Computed values

According to MACE-MPA-0 (machine-learned potential), NiIr [Fd-3m, no. 227] has a transverse wave speed cT in a polycrystalline solid of 2.909 km s⁻¹ and a Debye characteristic temperature from elastic data of 411.3 K.
According to PBEsol, YScO3 [P63/mmc, no. 194] has a transverse wave speed cT in a polycrystalline solid of 4.002 km s⁻¹ and a Debye characteristic temperature from elastic data of 562.3 K.